Simulation summary

formula	symmetry	system	functional	E_vac − EF [eV]	observed
orthorhombic Ni2CoB	Pnma	(021) face	r2SCAN meta-GGA	4.85	-
orthorhombic NiAc4BaS4	Cmcm	(010) face, non-spin-polarized	DFT (PBEsol)	1.54	-
CuAl2-type NiZr2	-	(310) face, non-spin-polarized	r2SCAN meta-GGA	3.60	-
AlB2-type HfB2	P6/mmm	(11-22) face	r2SCAN meta-GGA	3.92	HfB2 (P6/mmm): work function 3.6 eV (298 K)
Sr2P	R-3m	(10-17) surface	r2SCAN meta-GGA	2.51	-
YCoSi2	P63/mmc	(11-24) surface, no spin	r2SCAN meta-GGA	3.97	-
tetragonal Ni3ZrP3	I4/mmm	(001) face, non-spin-polarized	r2SCAN meta-GGA	5.25	-
Rh5In4Al	C2/m	(010) surface	r²SCAN+rVV10	4.73	-
eta2-AlCu	-	(001) face	r2SCAN meta-GGA	4.25	-
LaRuGe	P21/c	(100) surface	r2SCAN meta-GGA	2.63	-
rhombohedral Os5Ti3Ge2	R-3m	(11-20) face	r²SCAN+rVV10	4.79	-
TaMo5HTe8	P-1	(001) surface	r2SCAN meta-GGA	4.94	-
Er2Pt9Ga3	Cmcm	(110) surface	r2SCAN meta-GGA	4.77	-
Zr2N	P4/mmm	(110) surface	r2SCAN meta-GGA	3.18	-
rhombohedral Zr3B4C	R-3m	(10-14) face	r2SCAN meta-GGA	3.22	-
orthorhombic PtTaSi	Pnma	(012) face	r2SCAN meta-GGA	4.57	-
tetragonal CaTlN	P4/nmm	(113) face	r2SCAN meta-GGA	4.29	-
hexagonal Ga2Rh3Ca	P6/mmm	(20-21) face	DFT (PBEsol)	4.22	-
La2Sb	I4/mmm	(103) surface	r²SCAN+rVV10	3.25	-
Pb8Bi9Te9	C2/m	(11-1) surface	r²SCAN+rVV10	3.98	-
tetragonal Cr2V	I4/mmm	(105) face	r2SCAN meta-GGA	4.01	-
tetragonal ThPdOTe	P4/nmm	(102) face	r2SCAN meta-GGA	3.21	-
orthorhombic ordered Hf2.5Zr0.5N2	Pmmm	(011) face	r2SCAN meta-GGA	3.52	-
tetragonal Sc2ON	I4_1/amd	(001) face	r2SCAN meta-GGA	1.44	-